DFT results

Compound & Space group & Method & Remark & ΔEf [eV atom⁻¹] \\
\hline
Ni₂Ag₃ intermetallic & I4/mmm & rev-vdW-DF2 & doubtful: it includes the strain energy of another functional's geometry & 0.12 \\